DFT results

Th-Cd compound ThCd₂ (P6/mmm), (101̄1) facet, t_film = 15.9 Å by mBEEF => calculated energy band gap 0.00 eV
molybdenum phosphide (Mo₈P₅) (Pm), neutral molybdenum-site vacancy (V(Mo)) (site 3 of 8), Mo-rich environment, 26 atoms per supercell by PET-MAD-S 1.6 (machine-learned potential) => energy of formation 1.41 eV
CdAt₂, neutral cadmium-site vacancy (V(Cd)) in a sheet, supercell size: 36 atoms by r²SCAN => z_max − z_min of the atomic positions 3.645 angstrom, average outward relaxation of the first-neighbor shell around the defect 0.055 angstrom, maximum atomic displacement in the host lattice 0.100 angstrom
manganese iron germanide (MnFe₆Ge₆) (P6/mmm), (101̄1) facet, t_film = 3.8 Å by r²SCAN (remark: doubtful) => specific surface energy 1.27 J/m2
titanium telluride (TiTe₂) (P6₃mc), sulfur substituting for tellurium (S(Te)) (site 1 of 2), 1 in every 16 substituted by rVV10 => ΔE_sub -1.16 eV
Hf₅TiC₂N₄ (P3̄m1), neutral nitrogen-site vacancy (V(N)) (site 2 of 2), supercell size: 36 atoms by PBEsol+DMFT => maximum long-time d-shell magnetic moment in the paramagnetic phase 0.055 μ_B, largest instantaneous d-electron local moment 1.451 μ_B
V3W2Mo3 (Immm), (100) surface, 7.7 Å film by r²SCAN => near-Fermi-level density of states (DOS, window half-width ≈ 0.2 eV) 0.864 states/eV per atom
Ti-Mn-Ru-Al compound TiMnRuAl (F4̄3m) by WC (remark: doubtful: it includes the strain energy of another functional's geometry) => formation enthalpy -0.53 eV/atom
ordered ZnS₀.₂₅Se₀.₇₅ (Cm), (010) facet, t_film = 3.9 Å by GGA-PBEsol => specific surface energy 0.35 J/m2
UCo (I213), Pt substituting for Co, 1 in 16 by DFT-LDA => ΔE_sub -0.18 eV
Fe-Co compound Fe₁₃Co₃ (P4/mmm) by r²SCAN => a 5.695 angstrom, c lattice constant 5.696 angstrom
CsTeSe₃ (P2₁/c), (001) facet, t_film = 19.6 Å by r²SCAN+D3(BJ) => VBM depth below vacuum 3.91 eV
Mn-Pt-Ni compound MnPt₂Ni₉, film, in (0001) orientation,, ≈12-Å-thick layer, film plane {111} in the underlying cubic frame, outermost Ni exchanged for Fe by r²SCAN => E_vac − EF 5.01 eV
Au4Ag2Cd3 (C2/m) by r²SCAN+D4+SOC => near-Fermi-level density of states (DOS, window half-width ≈ 0.4 eV) 0.269 states/eV per atom
Mg2BiN (R-3m), (11-20) surface, 9.9 Å film by HSE => calculated energy band gap 0.00 eV
yttrium selenide (Y₂Se₃) (R3̄c), (101̄1) facet, t_film = 8.8 Å by HSE => VBM depth below vacuum 7.01 eV
MgPd5Te (P4/mmm), neutral Pd-on-Te antisite, 28-atom cell by mBEEF => near-Fermi-level density of states (DOS, window half-width ≈ 0.4 eV) 0.627 states/eV per atom
cobalt germanide (Co₇Ge₄) (P6̄m2) by PBEsol+DMFT => maximum long-time d-shell magnetic moment in the paramagnetic phase 0.544 μ_B, largest instantaneous d-electron local moment 1.505 μ_B
zirconium niobium carbide (Zr₄NbC₄) (I4/m), (001) facet, t_film = 9.3 Å by HSE => calculated energy band gap 0.00 eV
B2 NiAl (Pm3̄m), cadmium substituting for nickel (Cd(Ni)), 1 in every 16 substituted by r²SCAN => near-Fermi-level density of states (DOS, window half-width ≈ 0.4 eV) 0.393 states/eV per atom
Ga₇P₄Sb₃ (Cm), arsenic substituting for antimony (As(Sb)) (site 1 of 3), 1 in every 9 substituted by HISS => calculated widest DOS gap near the Fermi level EF 0.534 eV, calculated electronic gap between occupied and empty levels 0.534 eV
SrCa2LaIr (P2/m), Fe substituting for Ir, 1 in 6 by BEEF-vdW => near-Fermi-level density of states (DOS, window half-width ≈ 0.4 eV) 0.837 states/eV per atom, spin polarization P close to the Fermi level -6.91 %, largest local spin magnetic moment μ_spin 2.390 μ_B
BaCu2Al3 (P6/mmm), neutral Al interstitial, 36-atom cell, from the pure elements by GGA-PBEsol (remark: doubtful: a label or description may not fit the structure that was computed) => energy of formation 1.68 eV
Fe3Pt2, (001) film, about 9 Å thick ({100} on the underlying cubic axes), with Ru for the outermost Fe by DFT-LDA => near-Fermi-level density of states (DOS, window half-width ≈ 0.2 eV) 1.492 states/eV per atom, spin polarization P close to the Fermi level -11.01 %, largest local spin magnetic moment μ_spin 2.856 μ_B
Mg6Pt5Ag (P2/m), (001) surface, 20.5 Å film by GGA-PBEsol => E_vac − EF 4.32 eV
barium lutetium oxide (Ba₃Lu₂O₆) (I4/mmm), (101) facet, t_film = 8.4 Å by GGA-PBEsol => specific surface energy 0.70 J/m2
Rb2Li2PbO4 (C2/m), (010) surface, 3.4 Å film by DFT-LDA => calculated energy band gap 1.68 eV
orthorhombic LaTaO₄, selenium substituting for oxygen (Se(O)) (site 4 of 4), 6.25% Se doping by rev-vdW-DF2 => calculated widest DOS gap near the Fermi level EF 2.330 eV, calculated electronic gap between occupied and empty levels 2.330 eV
zirconium platinum silicide (ZrPtSi₂) (Cmcm) by MACE-MPA-0 (machine-learned potential) => softest optical mode frequency at q = 0 (negative if unstable) 74.12 cm⁻¹
Ni4Cu3Al (Pmm2), Hg substituting for Al, 1 in 4 by GGA-PBEsol => ΔE_sub 2.11 eV
ordered Ge₁.₅Si₃.₅C (Cm) by r²SCAN+rVV10 => near-Fermi-level density of states (DOS, window half-width ≈ 0.4 eV) 0.053 states/eV per atom
Hf-Mo-Pd compound Hf₂MoPd (P4/mmm), lead substituting for molybdenum (Pb(Mo)), 1 in every 8 substituted by r²SCAN => a 3.344 angstrom, c lattice constant 6.559 angstrom, average of the 8 shortest interatomic distances from the doping site 2.971 angstrom, change in cell volume per atom 1.510 %